Simulation summary

MgRh5 intermetallic (space group P-62m) | N12 | V/N 14 Å³/atom
copper mercury thallium telluride CuHg2TlTe4 (space group Cm) | MACE-MPA-0 (machine-learned potential) | V/N 35 Å³/atom
Ru3ZnSiGe (space group I4/mmm) | BEEF-vdW | V/N 14 Å³/atom
HfPdZn2 intermetallic (space group F-43m) | MACE-MPA-0 (machine-learned potential) | V/N 16 Å³/atom
CoNi2 (space group I4/mmm), +0.5% biaxial strain in the (001) plane | mBEEF | V/N 11 Å³/atom
Sc3Pd2Ga intermetallic (space group P4/mmm) | PET-OMat-S (machine-learned potential) | V/N 18 Å³/atom
AgCo2Al3 intermetallic (space group P4/mmm) | MS-PBEl | V/N 13 Å³/atom
Ag2CuPbTe4 (space group I-42m) | SevenNet-l3i5 (machine-learned potential) | V/N 33 Å³/atom
La3AgN3 (space group P4/mmm) | DFT (r2SCAN) | V/N 19 Å³/atom
cesium sodium manganese telluride CsNaMnTe2 (space group I-4m2) | DFT (r2SCAN) | V/N 36 Å³/atom
cesium rubidium tin oxide CsRbSn2O3 (space group R-3m) | hybrid DFT (HSE06) | V/N 25 Å³/atom
Ta4W5 intermetallic (space group P-3m1) | DFT (LDA) | V/N 16 Å³/atom
In3GaP3As (space group Amm2), +1% biaxial strain in the (001) plane | hybrid DFT (HSE06) | V/N 25 Å³/atom
Tl3SO4F (space group P-43m) | SevenNet-l3i5 (machine-learned potential) | V/N 21 Å³/atom
manganese germanide Mn2Ge (space group P63/mmc) | OFR2 | V/N 12 Å³/atom
lanthanum manganese oxide La2MnO4 (space group I4/mmm) | hybrid DFT (HSE06) (remark: not the ground state) | V/N 15 Å³/atom